{"formula": "gas-phase protolysis Nb((CH3)3CN)(N(CH3)2)3 + CH3OH → Nb((CH3)3CN)(N(CH3)2)2(CH3O) + HN(CH3)2", "xc": "transition-state theory with Eckart tunneling on ωB97M-V//ωB97X-D3(BJ)", "remark": "this method missed its lab check on rates; overstated, as the saddle lies below the reactants", "log10 k_HPL at 100 °C (k in cm³/molecule/s)": -12.1, "log10 k_HPL at 200 °C (k in cm³/molecule/s)": -12.7, "log10 k_HPL at 300 °C (k in cm³/molecule/s)": -13.0, "log10 k_HPL at 400 °C (k in cm³/molecule/s)": -13.2}
{"formula": "aqueous TaO(OH)2-OTaO(OH)2 + H3PO4 reaction (Ta–O cleavage, Ta2O5 cluster model)", "case": "1 further explicit water, etchant at 1 mol/L, an alternative to the lowest path found, a path on which the metal first binds the new group", "xc": "ωB97M-V/SMD//B3LYP-D4", "remark": "this method missed its lab check; the metal has fewer neighbors than in many solids, so may react far more easily than its film; the metal may hold too few waters; ωB97M-V's barriers on metals are below measured ones; forms with a further bridge, which can be much lower, were left out", "Gibbs free energy barrier at 25 °C (largest rise from the reactants or any preceding minimum) [kJ/mol]": 68.3}
{"formula": "Zn atom inserted into amorphous HfO2", "case": "charge +2, Fermi level at mid-gap, mean over cells' lowest sites", "xc": "HSE06 on r²SCAN geometries", "remark": "not checked against measurements; a learned potential made the glass; the glass settled further in some cells", "formation energy with μ_Zn set to the energy of an isolated Zn atom [eV]": -1.78}
{"formula": "monoclinic HfO2", "case": "interstitial W atom (W_i), net spin 0 μB at charge +2 and 1 μB at charge +1", "xc": "HSE06 + one-dimensional multiphonon theory", "remark": "near or past the s-wave limit, so it only shows fast capture; depends on where the coupling is taken; such values missed their lab check badly, and real capture can be far faster", "direct nonradiative multiphonon electron capture cross section at T = 300 K, initial charge state +2 [cm²]": 1.7e-14, "direct nonradiative multiphonon electron capture cross section at T = 150 K, initial charge state +2 [cm²]": 2.6e-14, "direct nonradiative multiphonon electron capture cross section at T = 450 K, initial charge state +2 [cm²]": 1.5e-14, "direct multiphonon electron capture coefficient at 300 K for the defect in charge state +2 [cm³/s]": 1.6e-07, "activation energy of the electron capture cross-section near 300 K, charge state +2 [eV]": -0.01}
{"formula": "reaction MoCp(CO)2(NO)* → MoCp(CO)(NO)* + CO* on Mo(110) precovered with 6.8 O per nm²", "case": "1.75 nm² cell", "xc": "rev-vdW-DF2", "remark": "this method missed its lab check on clean surfaces' barriers; the barrier may be too high, as the path starts above the reactants' lowest state", "E_a,app (from the gas-phase reactant) [eV]": -4.49, "difference in gas-referenced transition-state energy between the covered and clean surfaces (covered − clean) [eV]": 1.10}
{"formula": "(101) surface of α-cristobalite SiO2 with 4.9 Q³ silanols/nm²", "case": "band of the rock of CH3 bonded to Si (the lower in wavenumber of 2 such; one mode per cell) at the reacting site after the step O-H* + SiMe2(NMe2)2 → O-SiMe2(NMe2)* + HNMe2, 1.6 nm² cell", "xc": "PBEsol", "remark": "not checked against measurements; the product may have lower forms", "infrared intensity per cell for polarization perpendicular to the surface [km/mol]": 1.8}
{"formula": "a-GaZnO (Ga:Zn = 1:5)", "case": "O atom (bonded to 4 Zn at 1.87 to 1.96 Å), defect-free, quenched sample 6", "xc": "r2SCAN", "remark": "such values missed their lab check; a learned potential made the glass", "oxygen-17 quadrupolar coupling C_Q [MHz]": -1.55, "EFG asymmetry parameter η": 0.38}
{"formula": "Ge-H bond oxidation by H2O2 with HCl in aqueous solution, Ge(GeH3)3-H cluster model of germanium", "case": "3 further explicit waters, etchant at 1 mol/L, its parts already together, one-step oxidation", "xc": "ωB97M-V/SMD//B3LYP-D4", "remark": "this method missed its lab check; ωB97M-V's barriers for Ge and SiGe are far above those from measured etch rates", "contribution of the gas-phase electronic energy to Δ‡G at T = 25 °C [kJ/mol]": 70.2, "solvation contribution to the Gibbs free energy of activation (implicit solvent, 25 °C) [kJ/mol]": 4.0, "zero-point component ΔE_ZPE of the Gibbs activation energy at 25 °C [kJ/mol]": -3.9, "finite-temperature enthalpy correction to the Gibbs free energy barrier (without ZPVE) at 25 °C [kJ/mol]": 2.5, "entropic barrier −TΔS‡ at 25 °C [kJ/mol]": 50.4}